First-principles data

r2SCAN with HSE06 band edges gives Ge(001) with an IrSn2 overlayer (remark: this method failed its lab check) an electron barrier of 0.81 eV and a hole barrier of -0.16 eV.